DFT results

1. Al3Mo8N16 (P2/m): DFT-r2SCAN bulk modulus K 200 GPa
2. Al2GaHf (I4/mmm): DFT-r2SCAN bulk modulus K 116 GPa
3. Na2S6Sc2Sn (C2/m): DFT-r2SCAN bulk modulus K 43 GPa
4. Co3Mn2Pt7 (P-3m1): DFT-r2SCAN bulk modulus K 197 GPa
5. Co7Ir3 (Amm2): DFT-r2SCAN bulk modulus K 212 GPa
6. B22Si4Ti13 (Pmmm): DFT-PBEsol bulk modulus K 236 GPa
7. Ge2Ir2LiSn2 (Cmce): DFT-r2SCAN bulk modulus K 135 GPa
8. Ga3Tb (Pm-3m): DFT-r2SCAN bulk modulus K 75 GPa